{"formula": "Pb₃Hf₂SnO₉", "sg": "P3m1", "case": "V_Hf (q = 0) defect (site 2 of 2), 30-atom supercell", "xc": "DFT (r2SCAN)", "average outward movement of the atoms coordinating the defect site [Å]": 0.133, "largest host-atom relaxation distance [Å]": 0.788}
{"formula": "GdRu₃B₂", "sg": "P6/mmm", "case": "V_B (q = 0) defect, 36-atom supercell", "xc": "DFT (PBEsol)", "average outward movement of the atoms coordinating the defect site [Å]": 0.023, "largest host-atom relaxation distance [Å]": 0.125}
{"formula": "Hf₂NbVN₄", "sg": "Cm", "case": "Vac_N (q = 0) defect (next to 4 Hf, 1 Nb and 1 V), 32-atom supercell", "xc": "DFT (r2SCAN)", "average outward movement of the atoms coordinating the defect site [Å]": -0.009, "largest host-atom relaxation distance [Å]": 0.055}
{"formula": "HfMn3Pt12", "sg": "P4/mmm", "case": "neutral Pt vacancy (site 2 of 5), 32-atom cell", "xc": "DFT (r2SCAN)", "average outward movement of the atoms coordinating the defect site [Å]": -0.035, "largest host-atom relaxation distance [Å]": 0.054}
{"formula": "FeCo2", "sg": "R3m", "case": "neutral Co vacancy (6-fold site), 24-atom cell", "xc": "DFT (PBEsol)", "average outward movement of the atoms coordinating the defect site [Å]": -0.517, "largest host-atom relaxation distance [Å]": 0.904}
{"formula": "Ag₆SnSb", "sg": "P4/mmm", "case": "V_Sn (q = 0) defect, 32-atom supercell", "xc": "DFT (r2SCAN)", "average outward movement of the atoms coordinating the defect site [Å]": -0.058, "largest host-atom relaxation distance [Å]": 0.125}
{"formula": "Mg₂RhGa", "sg": "P6₃/mmc", "case": "Ga_Rh (q = 0) defect, 32-atom supercell", "xc": "DFT (r2SCAN)", "average outward movement of the atoms coordinating the defect site [Å]": 0.067, "largest host-atom relaxation distance [Å]": 0.075}
{"formula": "Zn₄S₃Te", "sg": "P4̄m2", "case": "Te_S (q = 0) defect (site 2 of 2), 32-atom supercell", "xc": "DFT (PBEsol)", "average outward movement of the atoms coordinating the defect site [Å]": 0.207, "largest host-atom relaxation distance [Å]": 0.210}
{"formula": "Ba₃Sc₂TaO₉", "sg": "P3̄m1", "case": "V_Ba (q = 0) defect (site 2 of 2), 30-atom supercell", "xc": "DFT (r2SCAN)", "average outward movement of the atoms coordinating the defect site [Å]": 0.042, "largest host-atom relaxation distance [Å]": 0.095}
{"formula": "Ti₄AlSiN₂", "sg": "P6̄m2", "case": "N_Si (q = 0) defect, 32-atom supercell", "xc": "DFT (r2SCAN)", "average outward movement of the atoms coordinating the defect site [Å]": -0.019, "largest host-atom relaxation distance [Å]": 0.118}
{"formula": "Na2NiPbO4", "sg": "P2/m", "case": "neutral Na vacancy (site 1 of 2), 32-atom cell", "xc": "DFT (r2SCAN)", "average outward movement of the atoms coordinating the defect site [Å]": 0.122, "largest host-atom relaxation distance [Å]": 0.151}
{"formula": "Ta₂NbFe₉", "sg": "R3̄m", "case": "V_Ta (q = 0) defect, 36-atom supercell", "xc": "DFT (r2SCAN)", "average outward movement of the atoms coordinating the defect site [Å]": -0.014, "largest host-atom relaxation distance [Å]": 0.123}
{"formula": "FrLiMgTe₂", "sg": "I4̄m2", "case": "V_Li (q = 0) defect, 25-atom supercell", "xc": "DFT (r2SCAN)", "average outward movement of the atoms coordinating the defect site [Å]": 0.055, "largest host-atom relaxation distance [Å]": 0.075}
{"formula": "Nb4AlC2As", "sg": "P-6m2", "case": "neutral Al-on-As antisite, 32-atom cell", "xc": "DFT (r2SCAN)", "average outward movement of the atoms coordinating the defect site [Å]": 0.054, "largest host-atom relaxation distance [Å]": 0.056}
{"formula": "RbHS", "sg": "P2₁/m", "case": "V_Rb (q = 0) defect, 36-atom supercell", "xc": "DFT (PBEsol)", "average outward movement of the atoms coordinating the defect site [Å]": -0.080, "largest host-atom relaxation distance [Å]": 0.685}
{"formula": "Ga7PSb6", "sg": "P1", "case": "neutral Ga vacancy (site 6 of 7), 28-atom cell", "xc": "DFT (r2SCAN)", "average outward movement of the atoms coordinating the defect site [Å]": -0.300, "largest host-atom relaxation distance [Å]": 0.430}
{"formula": "Hf₂Zr₃MoN₆", "sg": "P31m", "case": "Mo_Hf (q = 0) defect, 36-atom supercell", "xc": "DFT (r2SCAN)", "average outward movement of the atoms coordinating the defect site [Å]": -0.041, "largest host-atom relaxation distance [Å]": 0.044}
{"formula": "Pt₃Cu₂", "sg": "P4/m", "case": "V_Cu (q = 0) defect, 30-atom supercell", "xc": "DFT (r2SCAN)", "average outward movement of the atoms coordinating the defect site [Å]": -0.024, "largest host-atom relaxation distance [Å]": 0.043}
{"formula": "Sc2GaAl2N5", "sg": "Imm2", "case": "neutral Al vacancy (site 2 of 2), 50-atom cell", "xc": "DFT (r2SCAN)", "average outward movement of the atoms coordinating the defect site [Å]": 0.391, "largest host-atom relaxation distance [Å]": 0.426}
{"formula": "Mg₅Ni", "sg": "P6̄2m", "case": "V_Mg (q = 0) defect (next to 10 Mg and 2 Ni), 36-atom supercell", "xc": "DFT (r2SCAN)", "average outward movement of the atoms coordinating the defect site [Å]": -0.114, "largest host-atom relaxation distance [Å]": 0.866}
{"formula": "In2SnGeTe4", "sg": "P2/m", "case": "neutral Sn-on-Ge antisite, 32-atom cell", "xc": "DFT (r2SCAN)", "average outward movement of the atoms coordinating the defect site [Å]": 0.086, "largest host-atom relaxation distance [Å]": 0.087}
{"formula": "Li3IrO4", "sg": "P-1", "case": "neutral O vacancy (next to 1 Ir and 5 Li), 32-atom cell", "xc": "DFT (r2SCAN)", "average outward movement of the atoms coordinating the defect site [Å]": 0.205, "largest host-atom relaxation distance [Å]": 0.289}
{"formula": "In3Ga2Al3P8", "sg": "Pm", "case": "neutral P-on-Ga antisite (site 1 of 2), 32-atom cell", "xc": "DFT (r2SCAN)", "average outward movement of the atoms coordinating the defect site [Å]": 0.011, "largest host-atom relaxation distance [Å]": 0.246}
{"formula": "SrLa₂Ag₂Al₇", "sg": "C2/m", "case": "La_Ag (q = 0) defect, 36-atom supercell", "xc": "DFT (r2SCAN)", "average outward movement of the atoms coordinating the defect site [Å]": 0.216, "largest host-atom relaxation distance [Å]": 0.302}